First-principles data

* IrSi in No. 62, Ge solute, rich limits set by the pure elements or spontaneous vacancies, ignoring other compounds: RPBE on r²SCAN geometries (remark: the same calculation in r2SCAN missed its lab check) equilibrium activation energy of diffusion by Si vacancies, from its most stable site (Ir-rich) 3.04 eV, equilibrium activation energy of diffusion by Si vacancies, from its most stable site (Si-rich) 4.53 eV
* hydroxylated α-Al2O3(0001) slab carrying 15.3 bridging OH groups per square nanometre, reaction O-AlMe(OiPr)* + N2O → O-Al(OMe)(OiPr)* + N2 (oxidant's insertion; following O-H* + AlMe2(OiPr) → O-AlMe(OiPr)* + CH4; the grafted Al is bonded to one O and one OH of the surface), 1.37 nm² cell: r²SCAN+rVV10 highest occupied level of the slab (after the step, with any gaseous product gone, relative to vacuum) -5.82 eV, lowest unoccupied level of the slab (after the step, with any gaseous product gone, relative to vacuum) -0.97 eV, change in the cell's outward dipole (after the step, with any gaseous product gone, from the surface before the step) -0.11 e Å
* Ge-Ge + O complex at a regular bond near the GeO2/Ge(001) interface, 1.1 Å into the Ge from interface 1: HSE06 (remark: one site in one model; one charge is only metastable; this method missed its lab check) transition level above valence band of Ge (0/-2) 1.28 eV
* β-Si3N4 (0001) facet functionalized with NH2 at 6.0/nm² and NH at 6.0/nm², Hf atom (in a molecule with no bond to the surface; bonded to O and 11 C) of intact adsorbed Hf(MeCp)2Me(OMe), coverage 0.67 per nm²: PBEsol ΔSCF on r²SCAN+rVV10 geometries (remark: its lab check passed, but had no case like this; its calibration, in a metal, may not carry over; less sure for a transition metal in a compound) core-level Hf 4f7/2 binding energy (from the vacuum level of the adsorbate-free surface, calibrated to one measured line) 19.63 eV
* otherwise bare GaN(10-10), reaction In(CH3)2* + H* → InCH3* + CH4(g) (elimination from an adsorbed fragment; the group's CH3 leaves with the other site's H) at two bonded surface atoms (Ga-H and N-In(CH3)2), 1.32 nm² cell: rev-vdW-DF2//r²SCAN+rVV10 (remark: not checked against measurements; the surface rearranged as it relaxed) reaction energy (to the separated products) 0.32 eV, reaction energy (to the adsorbed products, before desorption) 0.11 eV, desorption energy of the gaseous product 0.21 eV
* C in Fd-3m, Al on C's site next to Be on C's site, charge -1, atom: Al with 6 C at 1.86 to 2.25 Å and 1 Be at 1.96 Å, part of the defect: r²SCAN ΔSCF (remark: such values missed their lab check, which had only other elements; one k-point can split like atoms by about 0.3 eV) core-level Al 2p binding-energy shift (relative to Al on C's site at charge -1) 1.37 eV, initial-state part of the Al 2p shift (relative to Al on C's site at charge -1) 1.41 eV, final-state (screening) part of the Al 2p shift (relative to Al on C's site at charge -1) -0.04 eV
* clean Rh(111) single-crystal surface, ordered monolayer of the carboxylic acid C9H18O2 (R-COOH → RCOO* + ½ H2, R = octyl), 4.02 molecules per nm², 1 per cell: rev-vdW-DF2 (remark: this kind of calculation missed its lab check; such changes were mostly too negative) change in work function on coating -1.42 eV
* HfO4Zr in No. 4, scandium incorporated on the hafnium sublattice (Sc_Hf), an ordered alloy: r2SCAN unpaired electrons (charge +1) 0.0, unpaired electrons (charge 0) 1, unpaired electrons (charge -1) 0.0
* amorphous Ga-Zn oxide (Ga:Zn = 1:1), O atom (bonded to 1 Ga and 3 Zn; 3.20 Å from the defect) at an O vacancy holding one H (charge +1; as H on metal; the missing O was bonded to 2 Ga and 1 Zn; nearest metals Ga at 1.8 Å, Zn at 2.0 Å, Ga at 3.1 Å, Ga at 3.5 Å and Zn at 3.6 Å): HSE06 on r²SCAN geometries (remark: such values missed their lab check; a learned potential made the glass; the sign means little, as η is near 1) quadrupole coupling C_Q of ¹⁷O 3.90 MHz
* monoclinic HfO2, tungsten–scandium defect pair (W_Hf–Sc_Hf), charge -1, spin 1, about C1 symmetry, nucleus: W with 7 O at 1.99 to 2.21 Å, part of the defect and with the most spin: r²SCAN on HSE06 geometries (remark: transition-metal guests' couplings missed their lab check; the orbital term is left out, and may be large; the isotropic part lacks core polarization; in a test radical the isotropic part was over 25% off the all-electron value) axial ¹⁸³W hyperfine coupling b (A∥ = a + 2b) 8.87 MHz
* gaseous W(CO)4(PMe3), name: tetracarbonyl(trimethylphosphine)tungsten: binary-encounter-Bethe (BEB) theory on G0W0 levels//ωB97X-D3(BJ) (remark: not checked against measurements) peak total electron-impact ionization cross section 32.6 Å², electron energy at the peak of the ionization cross section 76 eV
* a-InGaZnO (In:Ga:Zn = 10:1:1), H atom (neighbours In at 1.90 Å (which has 5 O), In at 2.00 Å (3 O); nearest O at 2.58 and 2.67 Å) at an O vacancy with one H 2.1 Å away (charge -1; as H on metal; the missing O was bonded to 3 In and 1 Zn; the metals nearest to the vacant site are In at 1.6 Å, In at 1.8 Å, Zn at 2.4 Å, In at 2.8 Å and In at 3.5 Å): r2SCAN (remark: such values missed their lab check, which had only other elements; a learned potential made the glass; it may ionize in a larger cell; metals trap two of the electrons, and in HSE06 such forms are almost never as stable as charge +1) quadrupole coupling C_Q of ²H 0.055 MHz, field-gradient asymmetry η 0.15